compound & space group & theory & net magnetization [μB per atom] \\
\hline
GaGe3PS6 & R3m & HSEsol & 0.00 \\